Simulation summary

CsFe2Sb2 (Cmcm) by r2SCAN meta-GGA -> max. atomic moment 3.08 μ_B, spontaneous magnetization 0.00 T, spin polarization ratio at the Fermi energy (absolute value) 0.0 %, ferromagnetic stabilization energy relative to the lowest competing magnetic order -195 meV per magnetic atom
ZnMn2O4 (Fddd) by r2SCAN+U+rVV10 -> ρ_calc 5.29 g/cm³ [experiment: ZnMn2O4 (hetaerolite, tetragonal, I41/amd): density = 5.18 g/cm³ (specific gravity of mineral)]
RbPaS3 (P6_3/mmc) by HSE06 hybrid DFT -> theoretical smallest direct gap 2.02 eV
RbLuCl4 (P2/c) by r2SCAN+rVV10 -> atomic volume 30.7 Å³ per atom
NiCN2 (P63/mmc) by HSE06 hybrid DFT -> electronic band gap at the HSE06 level 3.29 eV
AgOsF6 (P42/mcm) by r2SCAN meta-GGA -> ΔHf -1.85 eV atom⁻¹
Mn2FeNi (P4/mmm) by r2SCAN meta-GGA -> ΔHf -0.06 eV atom⁻¹
KAu3Se2 (P-3m1), compare: mixture by RPBE -> V0 (RPBE) 35.86 Å³ per atom, ΔEf (RPBE) -0.489 eV atom⁻¹
Cs3AuSn2 (I-42m) by r2SCAN meta-GGA -> atomic volume 59.3 Å³ per atom
Ta2W3Os4 (I4/mmm) by r2SCAN meta-GGA -> theoretical bandgap energy 0.00 eV
Y3BiS6 (C2/m) by HSE06 hybrid DFT -> theoretical smallest direct gap 2.51 eV
BaBr6 (C2/c) by r2SCAN meta-GGA -> ρ_calc 4.03 g/cm³, crystal binding energy relative to isolated atoms 2.49 eV atom⁻¹